{"formula": "In2GaP3", "sg": "I-4m2", "xc": "PBEsol", "remark": "without LO-TO splitting", "highest Γ-point phonon frequency [cm-1]": 342}